Task: estimate the HSE06+BSE result for orthorhombic Al4GeO4 (Cmc21, #36).
Answer: R(589 nm) 13.64 % and n at 589 nm 2.171

Task: estimate the HSE06+BSE result for double perovskite NbAlSr2O6 (+1.5% biaxial strain in the (111) plane).
Answer: ground-state direct-exciton binding energy 0.694 eV and 589 nm refractive index with excitonic contributions included 2.189

Q: What does DFT-PBEsol give for trigonal Zn2BaAs2 (P-3m1, #164) (-1% biaxial strain in the (0001) plane)?
A: The threshold energy for strong absorption (10 per micrometer) is 1.285 eV, the R(589 nm) is 40.77 %, the n at 589 nm is 3.815, the extinction coefficient κ (λ = 589 nm) is 1.606, the n at 193 nm is 0.977 and the extinction coefficient κ (λ = 193 nm) is 2.219.

Task: estimate the DFT (LDA) result for rhombohedral GaAlAu2O4 (R-3m, #166) (remark: without LO-TO splitting).
Answer: top zone-centre optical mode 739 cm^-1